Computed values

Y4Si3 [I-43d] by DFT (LDA) => density 4.59 g/cm³, energy above competing phases 45 meV/atom, states at Fermi level 0.11 per eV per atom
RbY3O5 [Pnma] by DFT-r2SCAN => density 4.65 g/cm³, energy above competing phases 50 meV/atom, cohesive energy 6.45 eV/atom
Ti3GeN2 [P6_3/mmc], rich: N by DFT-PBEsol => surface energy of the lowest termination of the easiest face at the N-rich limit 1.71 J/m², work function of the lowest termination of the easiest face at the N-rich limit 3.40 eV
ZnTiF6 [R-3] by DFT-r2SCAN => calculated band gap 4.6 eV
Nb4WSi3 [I4/mcm], (111) slab by DFT-r2SCAN => work function 4.3 eV
AgCd2GaO4 [I-42m] by DFT-r2SCAN => volume 15 Å³ per atom
ZrTaS4 [P2/m] by rev-vdW-DF2 => density 5.38 g/cm³, energy above competing phases 34 meV/atom, states at Fermi level 0.36 per eV per atom
AlN by DD-RSH-CAM => calculated band gap by DD-RSH-CAM 6.48 eV [expt.: band gap = 6.0 eV (hexagonal)]
kesterite Cu2ZnSnSe4, (123) slab by DFT-r2SCAN => surface energy 0.5 J/m²
PaMnSi2 [Cmcm], elements: metals by DFT-r2SCAN => energy of the cheapest swap of two unlike atoms 1.26 eV
Mg2MnWO6 [R3] by PBE0 => largest atomic moment 4.11 μB, magnetisation 0.00 T, lead of parallel spins over the best other order -5 meV per magnetic atom
YAlN2 [Pmc21], (110) surface by DD-RSH-CAM, as a correction to r2SCAN => ionisation energy by DD-RSH-CAM 4.01 eV, electron affinity by DD-RSH-CAM 0.93 eV